Task: estimate the HISS result for In on Si's site near the interface of amorphous SiO2 on amorphous InGaZnO4 (5.8 Å into the amorphous SiO2 from interface 2, at a site bonded to 4 O) (remark: one site in one model; involves a charge at which the stack's own anions bond to each other; not converged with the cell's size; the same calculation in HSE06 missed its lab check).
Answer: effective correlation energy U (charge +1) 0.70 eV and effective correlation energy U (charge 0) -1.34 eV

Task: estimate the HSE06 on r2SCAN geometries result for a Ga atom (bonded to 4 O; 3.96 Å from the defect) at an O vacancy (charge 0; the missing O was bonded to 3 Ga; nearest metals Ga at 1.4 Å, Ga at 1.9 Å, Ga at 2.7 Å, Zn at 3.2 Å and Ga at 3.5 Å) in amorphous GaZnO_x (Ga/Zn = 2/1) (remark: such values missed their lab check; a learned potential made the glass).
Answer: quadrupole coupling C_Q of ⁷¹Ga 14.6 MHz

Task: estimate the DFT-r2SCAN result for interstitial B at the coincidence interface of B20 CoSi(001) with N-terminated TiN(111) (1.15 nm² of interface per solute atom, surface cell ratio 6:15, relative rotation 0°, residual TiN strain 1.5% / -2.4%) (remark: this method missed its lab check; an idealized interface, with no sites tried inside the TiN; r2SCAN probably overstates its magnetism; may not be fully relaxed; the host has moments that may be an artifact; the interface was relaxed in a higher electronic state).
Answer: Rice-Wang change in the work of separation per solute atom (negative if embrittling) (solute on the TiN fracture surface) -1.22 eV and change in the work of separation per area (solute on the TiN fracture surface) -0.17 J/m²

Task: estimate the rev-vdW-DF2 result for SiHCl2 adsorbed on Ni/Si-terminated NiSi(111) precovered with 1.7 CH2CHCH2 per nm² (1.16 nm² cell).
Answer: shortest bond from adsorbate Si to surface Si 2.36 Å, Cl-Si bond length within the adsorbate 2.09 Å and Si-H bond length within the adsorbate 1.49 Å

Task: estimate the HSE06 ΔSCF on r2SCAN+rVV10 geometries result for a C atom (bonded to 2 H, N and C; one of 6 alike) of intact adsorbed Ta(NtBu)(NEt2)3 on a-Al2O3 (7.2 OH/nm²) (areal coverage of 0.45 per square nanometer) (remark: not checked against measurements; one small patch, and a learned potential made the glass; the surface is metastable, as it has a lower form; at best metastable, as a reacted form is lower).
Answer: core-level C 1s binding-energy shift (relative to C bonded to 2 H, N and C in gaseous Ta(NtBu)(NEt2)3, a mean over 6 such atoms) -0.84 eV

Task: estimate the PBEsol on HSE06 geometries result for a complex of fluorine at the oxygen position and hydrogen at an interstitial site in hafnium silicate (HfSiO4) (space group I41/amd) (charge +1, spin 1/2, about C1 symmetry, nucleus: Hf with 8 O at 2.11 to 2.27 Å, 4.11 Å from the atom with the most spin) (remark: this charge is never the stable one).
Answer: net spin on the atom (in its Voronoi cell) 0.007 electrons

Q: What does one-shot HSE06 on r2SCAN+rVV10 orbitals and geometries give for a free-standing (001) film of 6 cation layers cut from monoclinic (P21/c) Hf0.5Zr0.5O2 (Hf and Zr in alternate planes, 2×1 cell, bare, doped with 1 La for Hf and 1 F for O per 53 Å² cell, dopants in the outermost cation layer at the face with the lower vacuum level before doping) (remark: not checked against measurements)?
A: The solution energy (taking up hexagonal La2O3 and HF and giving off monoclinic HfO2 and H2O) is -2.757 eV per La.

Q: What does RPBE on r2SCAN geometries give for indium at the tungsten position in tungsten mononitride (WN) (space group Pm-3m) (remark: not checked against measurements)?
A: The solution energy (against bulk In and bulk W) is 3.96 eV.

Q: What does r2SCAN+rVV10//rev-vdW-DF2 give for atomic O adsorbed on Mo(321) precovered with 5.4 I per nm² (1.11 nm² cell) (remark: the same calculation in rev-vdW-DF2 missed its lab check on clean surfaces)?
A: The formation energy (against H2O(g) and H2(g)) is -1.37 eV and the change in adsorption energy from the clean surface (positive if weaker) is 0.58 eV.

Q: What does ωB97X-D3(BJ) give for the pre-reaction complex of the gas-phase oxidative addition NiCl2 + CH3CH2I → Ni(C2H5)Cl2I (spin triplet)?
A: The entropy at 298 K and 1 bar relative to the separated reactants is -133.9 J/(mol K), the total Hirshfeld charge on the first reactant's atoms is -0.29 e and the net spin population on the first reactant's atoms is 1.89.

Q: What does ωB97M-V/C-PCM//B3LYP-D4 give for the aqueous cleavage of the Si-O bond of Si(OH)-O at a corner of the cube Si8O12, whose other corners bear H (a cluster model of SiO2) by acid hydrolysis with H3O⁺ (with 3 extra explicit water molecules and 1 M etchant, via an associative route) (remark: this method missed its lab check; probably too high, as the hydronium must stay beside the bond)?
A: The Gibbs energy of the reactant complex relative to the separated reactants (25 °C) is 44.9 kJ/mol, the Gibbs energy of the first transition state relative to the separated reactants (Si-O forms and H transfer, 25 °C) is 84.1 kJ/mol, the Gibbs energy of the first intermediate relative to the separated reactants (adduct, 25 °C) is 84.9 kJ/mol, the Gibbs energy of the second intermediate relative to the separated reactants (adduct, 25 °C) is 94.7 kJ/mol, the Gibbs energy of the third transition state relative to the separated reactants (Si-O breaks, 25 °C) is 98.3 kJ/mol and the Gibbs energy of the product complex relative to the separated reactants (25 °C) is 50.0 kJ/mol.

Q: What does ωB97M-V/SMD//B3LYP-D4 give for the aqueous cleavage of the Si-C bond of Si(OH)3-CH2Si(OH)3 (a cluster model of SiC or SiCO) by F⁻ (3 further explicit waters, etchant at 1 mol/L, associative path) (remark: this method missed its lab check)?
A: The electronic energy of the reactant complex relative to the separated reactants is -76.3 kJ/mol, the electronic energy of the first transition state relative to the separated reactants (Si-F forms) is -45.7 kJ/mol, the electronic energy of the intermediate relative to the separated reactants (adduct) is -54.6 kJ/mol, the electronic energy of the second transition state relative to the separated reactants (Si-C breaks and H transfer) is 41.4 kJ/mol and the electronic energy of the product complex relative to the separated reactants is -151.1 kJ/mol.

Task: estimate the transition-state theory on PBEsol result for the isolated Mg adatom on Rh(111) at an A step (square microfacet) (remark: the same calculation in r2SCAN+rVV10 missed its lab check on barriers).
Answer: rate per path of hopping on the terrace (25 °C) 1.1e+11 s⁻¹

Q: What does r2SCAN on HSE06 geometries give for a complex of carbon at the boron position and a boron vacancy defect in c-boron nitride (charge -1, spin 1/2, about Cs symmetry, nucleus: B with 4 N at 1.52 to 1.59 Å, 1.52 Å from the atom with the most spin, mean of 2 alike) (remark: in a test radical the isotropic part was over 25% off the all-electron value)?
A: The isotropic ¹¹B hyperfine coupling a is -19.9 MHz and the axial ¹¹B hyperfine coupling b (A∥ = a + 2b) is 2.66 MHz.

Task: estimate the DFT-r2SCAN result for a perfect crystal of fcc Cu (pulled normal to (11-1) at 0 K with the lateral lattice held and no shear, in its smallest cell, which allows no slip, tension positive).
Answer: normal stress (at 0% strain) 0.1 GPa, normal stress (at 3% strain) 7.1 GPa, normal stress (at 6% strain) 12.8 GPa, normal stress (at 9% strain) 17.2 GPa, normal stress (at 12% strain) 20.5 GPa and normal stress (at 15% strain) 22.8 GPa

Q: What does RPBE give for a single Nb atom adsorbed on the bare (001) surface of W2N in the tetragonal β-Mo2N structure (no reaction with the surface) (remark: the same calculation in r2SCAN+rVV10 missed its lab check; rests on an intact structure that is metastable against reacting with the surface; the surface is metastable, as it has a lower form)?
A: The binding energy against the free atom (positive if bound) is 5.04 eV.

Q: What does DFT-r2SCAN give for (Be, Si)-codoped w-GaN with Be on 4.17% and Si on 4.17% of cation sites (σ = 0, Ga44Be2Si2N48 SQS (one configuration), homogeneous P reversal, wurtzite → h-BN-like → inverted wurtzite) (remark: the same calculation in r2SCAN+rVV10 missed its lab check; real films switch at far lower fields)?
A: The intrinsic coercive field from the path's steepest slope (forward) is 38.1 MV/cm and the intrinsic coercive field from the path's steepest slope (backward) is 37.6 MV/cm.

Task: estimate the DFT-PBEsol result for the polar Pca2₁ phase of HfO2 with 6.25 cat.% Mg and 12.5 cat.% Ta (zero external stress, one special quasi-random Hf26Ta4Mg2O64 cell, domain-wall-free switching with interchange of the spacer and polar layers) (remark: not checked against measurements).
Answer: switching barrier 63.3 meV per formula unit, energy of the reversed state relative to the start, with the dopants left in place 1.7 meV per formula unit and spontaneous polarization (half the charge switched along c) 53.3 μC/cm²

Q: What does r2SCAN+rVV10 give for wurtzite BeO with Zn on 25% of the cation sites (stress-free, one quasi-random Be36Zn12O48 cell, lowest unconstrained path found for polarization reversal in 48 formula units)?
A: The volume per cation site (at the transition state) is 16.22 Å³, the c/a ratio (at the transition state) is 1.661 and the calculated band gap (at the transition state) is 4.49 eV.

Q: What does DFT-r2SCAN give for P_B at the P core of the 30° Shockley partial dislocation in boron phosphide (BP) (space group F-43m) (Burgers vector 1/6⟨112⟩, line along ⟨110⟩, glide plane (111), core structure: glide set, with its core atoms paired along the line, one defect per 12.8 Å of line) (remark: not checked against measurements)?
A: The transition level above the bulk valence band (+1/0, at the core) is 0.47 eV, the transition level above the bulk valence band (+2/+1, in the bulk) is 0.80 eV and the transition level above the bulk valence band (+1/0, in the bulk) is 1.17 eV.

Task: estimate the DFT-r2SCAN result for a dangling bond on a Ga atom back-bonded to two As and one O, near the interface between Al2O3 and In0.5Ga0.5As(001) terminated by cations (0.5 Å into the In0.5Ga0.5As from interface 2, the lower cation-terminated (001) face of In0.5Ga0.5As against Al2O3, total charge 0, reaction: Ga-H → bare Ga + H on a nearby anion) (remark: one path at one site in one model; not checked against measurements).
Answer: forward barrier 1.13 eV

Task: estimate the LC-ωPBE-D3(BJ)/SMD//B3LYP-D4 result for the rupture of the Si–N linkage upon HF2⁻ attack on SiF3–N(SiH3)2 (a molecular model of silicon nitride) in aqueous media (with 2 extra explicit water molecules and 1 M etchant, via an associative route) (remark: this method missed its lab check).
Answer: Gibbs energy of the third intermediate relative to the separated reactants (adduct, 25 °C) -61.5 kJ/mol, Gibbs energy of the fourth transition state relative to the separated reactants (Si-N breaks, 25 °C) -44.8 kJ/mol and Gibbs energy of the product complex relative to the separated reactants (25 °C) -66.0 kJ/mol

Task: estimate the r2SCAN with semicore states result for an In atom (bonded to 4 O at 2.04 to 2.14 Å) in amorphous In-Ga oxide (In:Ga = 3:1) (defect-free, quenched sample 6) (remark: such values missed their lab check, which had only other elements; a learned potential made the glass).
Answer: quadrupole coupling C_Q of ¹¹⁵In 385 MHz

Task: estimate the r2SCAN+rVV10 result for GaN(10-10), with one F on each top Ga and one H on each top N, after adsorbing 2.0 HF per nm² (0.99 nm² cell).
Answer: highest occupied level of the slab's upper half (relative to vacuum) -8.20 eV and lowest unoccupied level of the slab's upper half (relative to vacuum) -5.26 eV

Q: What does PBEsol + harmonic transition-state theory on rescaled r2SCAN geometries and vibrations give for fluorine diffusing interstitially in rhenium (Re) (space group P63/mmc) (in the (001) plane, where transport is slowest) (remark: not checked against measurements; most of the impurity would be trapped at vacancies, so a measured diffusivity would be lower; reaching this path from the most stable site may cost more)?
A: The log10 of the diffusivity in m²/s (100 °C) is -26.7, the log10 of the diffusivity in m²/s (400 °C) is -17.6, the log10 of the diffusivity in m²/s (800 °C) is -13.3, the activation energy of diffusion (Arrhenius slope at 400 °C) is 1.52 eV and the log10 of the diffusion prefactor D0 in m²/s (400 °C) is -6.2.

Q: What does DFT-PBEsol give for indium interfacial diffusion at the coincidence-lattice interface of Cu(111) against Si3N4(0001) in its β phase (9:1 supercell match, relative rotation 0°, with the strain (-0.3% and -0.3%) applied to Si3N4) (remark: the same calculation in r2SCAN missed its lab check; an idealized interface)?
A: The activation energy including any defect formation (along [-101]) is 1.80 eV, the activation energy including any defect formation (along [1-21]) is 1.80 eV, the activation energy in the easiest direction minus the bulk's is 0.01 eV and the activation energy in the easiest direction minus the bulk's, plus the segregation energy is -0.43 eV.

Task: estimate the HISS + one-dimensional multiphonon theory with HSE06 coupling result for a complex of tin at the gallium position and fluorine at an interstitial site in IGZO (InGaZnO4) (space group P2/m) (cation-ordered structure, total magnetic moment 1 μB for q = +1 and 0 μB for q = 0) (remark: one vibration describes it poorly; other routes probably dominate; such values missed their lab check badly, and real capture can be far faster).
Answer: direct multiphonon capture cross-section at 300 K (electron capture at charge +1) 1.3e-16 cm²

Task: estimate the LAK on r2SCAN geometries result for a Zn atom (bonded to 4 O; 3.90 Å from the defect) at an O vacancy (charge +2; the missing O was bonded to 4 Zn; nearest metals Zn at 2.1 Å, Zn at 2.6 Å, Zn at 2.8 Å, Zn at 2.9 Å and Ga at 3.5 Å) in amorphous In-Ga-Zn-O (In:Ga:Zn = 1:3:6) (remark: such values missed their lab check; a learned potential made the glass).
Answer: quadrupole coupling C_Q of ⁶⁷Zn 27.6 MHz

Task: estimate the transition-state theory on rev-vdW-DF2 with r2SCAN+rVV10's prefactor result for one adsorbed Mg atom on the bare (100) surface of ZrN (remark: the same calculation in r2SCAN+rVV10 missed its lab check on barriers; the program warned about an electronic state).
Answer: rate per path of hopping in the easiest direction (25 °C) 7.2e+06 s⁻¹, rate per path of hopping in the easiest direction (100 °C) 1.2e+08 s⁻¹, rate per path of hopping in the easiest direction (250 °C) 2.9e+09 s⁻¹ and rate per path of hopping in the easiest direction (400 °C) 1.7e+10 s⁻¹

Q: What does r2SCAN+rVV10 give for one Mo atom on free-standing monolayer 1H-MoTe2 with one Te vacancy in the upper face (where it lands from below)?
A: The Bader charge of Mo is 0.37 e, the Hirshfeld moment of Mo is 0.00 μB, the net spin moment is 0.0 μB, the shortest Mo-Mo distance is 2.42 Å and the shortest Mo-Te distance is 2.76 Å.

Task: estimate the DFT-HSE06 result for nitrogen at the oxygen position in C-type yttria (spin-polarized, total moment 1 μB at charge state +2 and 0 μB at charge state +1) (remark: one charge is never the lowest (negative U); the spin is unsure).
Answer: mass-weighted displacement ΔQ between the charge states (+2/+1) 2.24 amu^½ Å and largest displacement of an atom between the charge states (+2/+1) 0.11 Å

Q: What does DFT-HSE06 give for Ge on Si's site next to Hf on Si's site in α-quartz SiO2 (space group P3221) (charge -1, spin 1/2, about C1 symmetry, nucleus: Si with 4 O at 1.59 to 1.64 Å, 3.08 Å from the atom with the most spin) (remark: a lower, rearranged state exists; the isotropic part lacks core polarization)?
A: The isotropic ²⁹Si hyperfine coupling a is -18.2 MHz and the axial ²⁹Si hyperfine coupling b (A∥ = a + 2b) is -2.21 MHz.